Simulation summary

formula & case & method & remark & result \\
\hline
AlCpCl2(ads) → AlCpCl(ads) + Cl(ads) on Al/Co-terminated CoAl (110) & - & harmonic transition-state theory on rev-vdW-DF2 & this method missed its lab check on barriers; an adsorbate's ring lies on the surface, and has nearly left its metal & log10 k$_{fwd}$ (s⁻¹) at 200 °C 11.8; log10 k$_{fwd}$ (s⁻¹) at 300 °C 11.9; log10 k$_{fwd}$ (s⁻¹) at 400 °C 12.0; log10 of the site-normalized backward rate constant in s⁻¹ at unit coverages, 300 °C 10.4 \\
α-alumina & point defect Re$_\text{Al}$, charge +1, spin 3/2, about C3 symmetry, nucleus: O with 3 Al at 1.88 to 2.07 Å and 1 Re at 2.02 Å, 2.02 Å from the atom with the most spin, mean of 3 alike & DD-PBE0 on HSE06 geometries & - & isotropic part of the ¹⁷O hyperfine tensor -1.43 MHz; ¹⁷O anisotropic HFCC A$_{aniso}$ (A∥ = A$_{iso}$ + 2A_aniso) 2.21 MHz; oxygen-17 quadrupole coupling constant (QCC) 2.86 MHz; atomic spin population (Voronoi partitioning) 0.079 electrons \\
H GB diffusion in bcc W (along the Σ3(111)[1$\bar{1}$0] STGB) & - & RPBE & the same calculation in r2SCAN missed its lab check & segregation energy from the W lattice interior, most stable bulk site as reference (negative = stable segregation) -1.11 eV \\
free-standing ZrO$_{2}$ slab (parent phase: antipolar orthorhombic Pbca, orientation: (210), cation layers: 8) & indexed with a = 10.1 Å, b = 5.3 Å, c = 5.1 Å, coverage of 3 H$_{2}$O per 74 Å² on each surface & r2SCAN+rVV10 & not checked against measurements & mean surface M–(μ_3-O) bond distance 2.11 Å; mean Bader charge of 3-coordinate oxygen at the surface -1.32 e; ⟨d$_{M}$–OH⟩ for 1-coordinate surface OH 1.99 Å; ⟨q$_{Bader}$⟩ of μ_1-OH at the surface -0.67 e; average M–OH bond length for surface OH coordinated to 2 cations 2.20 Å; mean QTAIM charge of surface OH with 2 nearest-neighbour cations -0.70 e \\